| formula | system | theory | interlayer binding energy of the bilayer [J/m2] |
|---|---|---|---|
| MoSe2 | atomically thin sheet, 180°-twisted bilayer, Se-on-Mo stacking | DFT (LDA) | 0.222 |